Computed values

crystal; space group; system; theory; remark; result
rhombohedral RbAgF2; R-3m; neutral Rb-on-Ag antisite (RbAg), 28-atom cell; HISS; -; "calculated max. energy gap near E_F 5.082 eV; calculated HOMO-LUMO gap 5.082 eV"
monoclinic CdZn7S6Se2; Cm; Sb at the S position (SbS) (site 1 of 6), 1 in 12; HSE06; doubtful: a missing or small moment may come from starting with too little spin, or none; "calculated max. energy gap near E_F 1.394 eV; total spin moment per cell 0.000 μB; highest spin moment of any atom 0.000 μB"